DFT results

| Compound | Symmetry | Functional | ΔE_f [eV/atom] | measured |
|---|---|---|---|---|
| NaHSe | P21/m | PET-OMAD-S (machine-learned potential) | -0.59 | NaHSe (II, R-3m): formation enthalpy -116.3 kJ/mol |